a N3≡Ga• dangling bond near the SiO2/GaN polar-face interfaces (0.7 Å into the GaN from interface 1, the Ga face, (0001), of GaN against SiO2, total charge 0, reaction: Ga-Cl + H2O → Ga-OH + HCl) was studied in RPBE + transition-state theory with a kT/h prefactor (remark: one path at one site in one model; not checked against measurements), where its log10(k_forward [s⁻¹]), ZPE included, at 125 °C equals -10.8, its log10(k_forward [s⁻¹]), ZPE included, at 400 °C equals -0.9, its log10 of the reverse-reaction rate per second with zero-point vibrational energy correction, 125 °C equals 8.9 and its log10 of the reverse-reaction rate per second with zero-point vibrational energy correction, 400 °C equals 10.8. Within finite-field PBEsol, those unreacted O-H bonds that were held in place (17 per cell) around the step O-H* + SiCl4 → O-SiCl3* + HCl on hydroxylated α-Al2O3(0001), with 15.3 bridging OH per nm² (1.4 nm² cell) (remark: not checked against measurements; each bond is taken as a local mode) is found to have a total infrared stretching intensity before the reaction step, polarised perpendicular to the surface of 85 km/mol. In on Hf's site next to interstitial H in monoclinic HfO2 in P21/c (net spin 1 μB at charge -1 and 0 μB at charge -2, in a metastable form at charge -1) was studied in DD-r²SCAN (remark: one charge is never the lowest (negative U); the pair isn't bound at some charges), where its (-/2-) charge transition level above the VBM equals 3.39 eV and its (-/2-) charge transition level below the CBM equals 3.19 eV. Within r²SCAN+rVV10, a shorted capacitor of polar (Pca21) ZrO2 (001) between Ti-ended TiN(111) electrodes (8 cation planes thick, rock-salt TiN strained to fit the film, abrupt single-domain model, polarization counted from cubic fluorite, with 1/2 O removed for each outermost cation at its top interface, polarized toward the top interface, planes counted from the interface that the polarization points away from) (remark: not checked against measurements) is found to have a polar cation–anion off-centring along the film normal in cation layer 2 of 0.23 angstrom, a polar cation–anion off-centring along the film normal in cation layer 3 of 0.25 angstrom, a polar cation–anion off-centring along the film normal in cation layer 4 of 0.25 angstrom, a polar cation–anion off-centring along the film normal in cation layer 5 of 0.25 angstrom, a polar cation–anion off-centring along the film normal in cation layer 6 of 0.25 angstrom and a polar cation–anion off-centring along the film normal in cation layer 7 of 0.21 angstrom.